DFT results

GaBS₂ (space group P6̄m2), +2.4% biaxial strain parallel to (0001) / rev-vdW-DF2 / lattice constant a 3.366 Å / c-axis length 14.64 Å / density 3.345 g/cm3 / avg. NN distance rNN 2.100 Å / distance from sulfur to the closest atom in its first coordination shell 2.106 Å / longest S bond length in the first coordination shell 2.285 Å
thenardite (Na2SO4) (space group Fddd), +3% biaxial strain in the (001) plane / GGA-PBEsol / lattice constant a 6.055 Å / b-axis lattice constant 10.09 Å / c-axis length 12.19 Å / density 2.534 g/cm3 / avg. NN distance rNN 1.731 Å / distance from oxygen to the closest atom in its first coordination shell 1.497 Å; vs experiment: Na2SO4 (oF56, Fddd): a = 5.86 Å (on the paper's own axes); unstrained Na2SO4 (thenardite, Fddd): density 2.698 g/cm³